Simulation summary

The etch step *NH + HBr(g) → Br (on 1 Ga) + *NH-H (HBr splitting its H-Br bond) on GaN(101̄0) surface with one terminal Ga-F bond per top-layer Ga and one terminal N-H bond per top-layer N (A_cell = 0.99 nm²) was studied in r2SCAN+rVV10 (remark: charges from the smooth valence density), where its Bader charge QB (reacting Ga, TS) equals 1.75 e, its Bader charge QB (reacting N, TS) equals -1.56 e, its Bader charge QB (reacting Br, TS) equals -0.48 e and its Bader charge QB (reacting H, TS) equals 0.40 e.